Calculated properties

H-covered Si(001)-2×1, with its top three layers of Ge, reaction H* + H* → H2(g) (recombinative desorption) with one atom from each of two neighbouring top atoms that aren't dimerised (GeH-H and GeH-H), 2.36 nm² cell; HSE06-D3(BJ)//r2SCAN+rVV10 with a ωB97M-V cluster correction (remark: not checked against measurements); net reaction energy to the desorbed, separated products: 0.02 eV; surface reaction energy excluding product desorption: -0.03 eV; desorption energy of the gas-phase product: 0.05 eV
Mo(110) with its terrace covered by 0.9 Cl per nm², etch step *Mo + *Cl → MoCl(g) (the Mo is an adatom, and takes Cl from the terrace), 1.12 nm² supercell; r2SCAN+rVV10 (remark: not checked against measurements; the open-shell product is less sure); energy change of reaction through to fully separated products: 5.54 eV; desorption energy of the volatile product: 5.04 eV
dissociation of adsorbed SiH₃CH₃ into SiH₂CH₃* and H* on Si-terminated CoSi₂(111); r2SCAN+rVV10//rev-vdW-DF2 (remark: not checked against measurements); reaction energy for separately adsorbed reactants and products: -1.23 eV
amorphous Al₂O₃ surface with an OH density of 7.2 nm⁻², reaction Ru(cymene)(chd) → Ru(cymene)* + chd (Ru(cymene)(chd) = (1,3-cyclohexadiene)(p-cymene)ruthenium), surface cell area 1.11 nm²; r2SCAN+rVV10 (remark: not checked against measurements; one patch of a glass that a learned potential made; other bonds change too; the slab has a lower form); reaction energy including product desorption, relative to the separated reactants: 2.60 eV
Si(100)-(2×1), with one H on each dimer atom, etch step F2(g) → F (on a further Si and a further Si) + F (on a further Si), with the surface's Si-Si parted (the first reaction of F2 near the Si-Ge back bond of (*Ge)(*Si)(*SiH)SiH; Ge in place of one of the site's Si neighbours), 1.18 nm² cell; RPBE//r2SCAN+rVV10 (remark: not checked against measurements); reaction energy ΔEr from the isolated reactants to the product: -4.69 eV
amorphous HfO₂ surface with an OH density of 6.7 nm⁻², reaction O-[C4H12NSi]* + HfCl4 → O-HfCl3* + [C4H12NSi]Cl at a full inhibitor layer of bis(dimethylamino)dimethylsilane (bound by SiMe2(NMe2)2 + H* → SiC4H12N* + C2H7N; 1.7 per nm²), surface cell area 1.19 nm²; rev-vdW-DF2//r2SCAN+rVV10 (remark: not checked against measurements; one patch of a glass that a learned potential made); ΔE, separated reactants → adsorbed products: -0.10 eV; reaction energy including product desorption, relative to the separated reactants: 0.25 eV
reaction Mo((CH3)3CN)2(N(CH3)2)(NH2)* → Mo((CH3)3CN)2(HN(CH3)2)(NH)* on Mo/N-terminated β-Mo2N(001); RPBE//rev-vdW-DF2 (remark: this method puts whole depositions too far uphill); reaction energy for separately adsorbed reactants and products: 1.23 eV
Ta(CH₃)₃Cl₂ + AlCl₃ → Ta(CH₃)₃Cl + AlCl₄ reaction with all species adsorbed on Al-terminated Al₃Ta(110); r2SCAN+rVV10//rev-vdW-DF2 (remark: this method puts whole depositions too far uphill; an adsorbed state has a lower form, perhaps behind a barrier); reaction energy for separately adsorbed reactants and products: -1.67 eV
Si(001)-2×1 with H background coverage around the reaction site and one C atom just beneath that site, reaction Cl* + H* → HCl(g) (recombinative desorption) at neighbouring atoms of two dimers in one row (Si-Cl and Si-H), 2.36 nm² supercell; r2SCAN+rVV10 (remark: not checked against measurements); net reaction energy to the desorbed, separated products: 3.27 eV; surface reaction energy excluding product desorption: 3.03 eV; desorption energy of the gas-phase product: 0.24 eV
the reaction acac* → CH3C(O)CHC(CH2)O* + H* on Co/Si-terminated CoSi(100), acac: acetylacetonate; r2SCAN+rVV10//rev-vdW-DF2 (remark: not checked against measurements; the slab's lower magnetic state isn't used); reaction energy for separately adsorbed reactants and products: 0.13 eV
decomposition of surface-bound CH₂OH to surface-bound CHOH and hydrogen adatom on Ru(0001); optB88-vdW//rev-vdW-DF2 (remark: not checked against measurements); reaction energy for separately adsorbed reactants and products: -0.21 eV
Cu(111) (clean surface), reaction Hf(NEtMe)4 → C12H31HfN4* + H* (by C-H scission; Hf(NEtMe)4 = tetrakis(ethylmethylamido)hafnium) at a full inhibitor layer of ethanol (bound by EtOH → C2H5O* + ½ H2; 4.7 per nm²), less one molecule per cell,, surface cell area 1.48 nm²; optB88-vdW//r2SCAN+rVV10 (remark: not checked against measurements; a product has no bond to the surface, and might desorb); ΔE, separated reactants → adsorbed products: -0.08 eV